Computed values

r²SCAN predicts that a Ga atom (bonded to 4 O; 3.52 Å from the defect) at an O vacancy (charge +2; the missing O was bonded to 1 Ga and 3 Zn; nearest metals Zn at 2.1 Å, Zn at 2.1 Å, Ga at 2.1 Å, Zn at 2.3 Å and Ga at 3.1 Å) in non-crystalline InGaZnO$_4$ (remark: not checked against measurements; a learned potential made the glass; without the cell's charged background, about 0.2 eV higher per unit of positive charge; with the core hole its sign may differ) has an initial-state Ga 1s core-level binding energy shift relative to the Ga average in the defect-free film of -0.59 eV and an initial-state Ga 1s core-level binding energy shift relative to the same atom in the defect-free structure of 0.08 eV.